Simulation summary

According to rev-vdW-DF2//r²SCAN+rVV10, N2O adsorbate on the (110) face of fluorinated rutile TiO2, 5.2 terminal F/nm² and 5.2 bridging F/nm² (coverage 0.87 per nm², intact) (remark: not checked against measurements; depends on the slab's thickness; the surface is metastable, as it has a lower form) has an E_slab+ads − E_slab − E_ads,free of -0.15 eV. According to DFT (r2SCAN), ZnO (P63mc) with Mo on 6.25% of the Zn sites (2.6×10²¹ cm⁻³) (periodic array of neutral dopants, at the undoped r2SCAN lattice, site symmetry 3m) (remark: not checked against measurements) has a mean nearest-neighbour distance of molybdenum of 2.029 Å, a shortest distance from Mo to an atom in its first coordination shell of 2.023 Å, a largest distance from Mo to a nearest neighbor of 2.045 Å, a displacement of the Mo atom from its ideal lattice site of 0.25 Å, a net magnetisation per impurity atom of 2.93 Bohr magnetons and a ⟨dNN⟩ of the replaced atom in the pure host of 1.973 Å. At the harmonic transition-state theory on rev-vdW-DF2 level, the Langmuir–Hinshelwood step H2* + Cl* → HCl* + H* on the (111) surface of Rh precovered with 7.0 Cl per nm² (1.01 nm² cell) (remark: this method missed its lab check on clean surfaces' barriers) shows a log10 k_fwd (s⁻¹ per site, unit coverages) at 200 °C of 2.6, a log10 k_fwd (s⁻¹ per site, unit coverages) at 300 °C of 4.0, a log10 k_fwd (s⁻¹ per site, unit coverages) at 400 °C of 4.9 and a log10(k_rev/s⁻¹) at 300 °C, per site at unit coverages of 4.7. At the ωB97M-V/C-PCM//B3LYP-D4 level, OH⁻ attack in aqueous solution that breaks the Si–Si bond of SiH-Si at a (111)-type corner of a ten-atom silicon cage passivated with hydrogen (3 further explicit waters, etchant at 1 mol/L, direct path with no adduct) (remark: this method missed its lab check) shows a free energy of the pre-reaction complex with respect to the isolated reactants at 25 °C of 38.4 kJ mol⁻¹, a Gibbs energy of activation Δ‡G at 25 °C for step 1 (silicon–oxygen bond formation, silicon–silicon bond cleavage and hydrogen transfer) referenced to the separated reactants of 65.2 kJ mol⁻¹, a Gibbs free energy change from the separated reactants to the bond-cleaved intermediate bearing a new group on the central atom at 25 °C of 18.1 kJ mol⁻¹, a G_rel of the 2nd TS (H transfer, 25 °C, reference: reactants at infinite separation) of 47.9 kJ mol⁻¹ and a Gibbs free energy of the product complex relative to the separated reactants at 25 °C of -47.1 kJ mol⁻¹. At the rev-vdW-DF2 level, the reaction cyclo[C(CCH)CCHCHCHCH]* → cyclo[C(C)CCHCHCHCH]* + CH* on Mo(110) precovered with 10.7 O per nm² (1.12 nm² cell) (remark: this method missed its lab check on clean surfaces' barriers; the layer has a lower arrangement that the search missed; the barrier may be too high, as the path starts above the reactants' lowest state; the layer rearranges into a higher form than its reference, and a lower one may exist) shows an activation energy of the reverse reaction from the separately adsorbed products of 1.56 eV and a ΔEa,app (covered − clean), with gas-phase reference states of 2.12 eV. According to rev-vdW-DF2, the reaction Al(Cp)* → Al* + (Cp)* on Al-terminated θ-CuAl2(001) precovered with 10.9 Al per nm² (1.46 nm² cell) (remark: this method puts whole depositions too far uphill; the surface itself rearranges; an adsorbed state may be short-lived) has a ΔE_rxn (species adsorbed separately) of -0.13 eV. At the ωB97M-V/C-PCM//B3LYP-D4 level, HF-mediated Si–N bond cleavage in the Si(NHSiH3)2(OH)-NHSiH3 cluster model of SiN_x in water (3 further explicit waters, etchant at 1 mol/L, associative path) (remark: this method missed its lab check) shows a free energy of the pre-reaction complex with respect to the isolated reactants at 25 °C of 36.5 kJ mol⁻¹, a Gibbs energy of activation Δ‡G for TS1 measured from the isolated reactants (formation of the Si-F bond, 25 °C) of 55.2 kJ mol⁻¹, a G_rel of the 1st intermediate (adduct, T = 25 °C, referenced to separated reactants) of -2.3 kJ mol⁻¹, a ΔG(IM2) relative to isolated reactants (adduct, T = 25 °C) of 2.1 kJ mol⁻¹, a Gibbs free energy change ΔG on going from the separated reactants to the second TS (Si–N scission) at 25 °C of 7.9 kJ mol⁻¹ and a Gibbs free energy of the product complex relative to the separated reactants at 25 °C of -28.9 kJ mol⁻¹. According to hybrid DFT (HSE06), Al_i in 2H-MoTe2 (remark: this charge state isn't settled) has a nearest-neighbour Al–Te distance, charge state +3 of 2.74 Å and a nearest-neighbour Al–Te distance, charge state +2 of 2.76 Å. At the HSE06 at r²SCAN's lattice level, F on O's site in alpha-Al2O3 (R-3c) (charge +1, C2 symmetry) shows an interatomic distance d_F–Al from the defect F, averaged over 2 adjacent Al atoms of 1.938 Å. According to CCSD(T)//ωB97X-D3(BJ), the gas-phase dissociation PCl2(NHMe) → PCl2 + NHMe (remark: not checked against measurements) has a bond dissociation energy D_0 of 3.34 eV. At the RPBE on r²SCAN geometries level, an Ir atom inserted into amorphous Ru50Zr50 (relaxed from the largest voids, mean over sites) (remark: not checked against measurements; a learned potential made the glass) shows a formation energy with μ_Ir = E(bulk Ir) of -0.86 eV and a saddle-point solution energy of the lowest-barrier hop vs. bulk Ir of 0.19 eV. According to HSE06 on r²SCAN geometries, an O atom (bonded to 1 In and 2 Ga; 2.85 Å from the defect) at an O vacancy holding two H (charge 0; as two H on metals; the missing O was bonded to 2 In and 1 Ga; nearest metals In at 1.8 Å, Ga at 1.8 Å, In at 2.3 Å, Ga at 3.1 Å and Ga at 3.2 Å) in amorphous mixed oxide of indium, gallium and zinc in the atomic proportions 1:3:2 (remark: such values missed their lab check; a learned potential made the glass) has a ¹⁷O quadrupole coupling C_Q (eQV_zz/h) of 5.02 MHz. According to ωB97M-V//ωB97X-D3(BJ), gaseous ZrCpCl2⁻ (anion of: dichloro(cyclopentadienyl)zirconium) (remark: a ground state's spin is unsure) has a ground-state 2S + 1 value of 3. According to r²SCAN with spin–orbit coupling + Boltzmann transport with a constant relaxation time, Pd2SrP2 (No. 139) (r2SCAN structure) (remark: the same calculation in r2SCAN missed its lab check on Hall coefficients for a constant mean free path; the mean Hall coefficient's sign depends on the scattering that is assumed) has an ordinary Hall coefficient R0 at 295 K in a weak field parallel to a (negative for electron-like carriers) of -0.363 ×10⁻¹⁰ m³/C, a low-field ordinary RH (295 K, H ∥ c) of 0.389 ×10⁻¹⁰ m³/C and a direction-averaged ordinary low-field Hall coefficient RH at 295 K (negative for electrons) of -0.113 ×10⁻¹⁰ m³/C. According to HSE06 ΔSCF, an O atom (bonded to 3 Al at 1.77 to 2.08 Å; 3.0 Å from the defect's centre; 3.4 Å into the amorphous Al2O3 from the interface at the Ga face (0001) of GaN) at an O vacancy (charge +2; 0.8 Å into the amorphous Al2O3 from the interface at the Ga face (0001) of GaN) in a stack of Al2O3 on (0001)-oriented GaN (remark: atoms' shifts narrowly missed their lab check; one small model of the interface; the glass has partly ordered; includes a wider rearrangement of the stack) has an O 1s core-level shift (CLS) referenced to the same atom in the defect-free cell of 0.98 eV. According to transition-state theory on optB88-vdW//r²SCAN+rVV10, HfCl4 adsorbed on a full inhibitor layer of 2,2,6,6-tetramethyl-3,5-heptanedione (enol) (bound by Hthd + OH* → C11H19O2* + H2O; 1.4 per nm²) on amorphous SiO2 with 4.1 OH per nm² (1.45 nm² cell) (remark: not checked against measurements; one patch of a glass that a learned potential made; the reference layer relaxed to a lower form; the slab has a lower form; with estimated vibrations) has an Ea(molecular desorption, 250 °C) in the Arrhenius rate law of 1.09 eV, a log10 k_des (k_des in s⁻¹) for desorption of the intact molecule at 150 °C of 5.2, a log10 k_des (k_des in s⁻¹) for desorption of the intact molecule at 250 °C of 7.7 and a log10 k_des (k_des in s⁻¹) for desorption of the intact molecule at 350 °C of 9.4.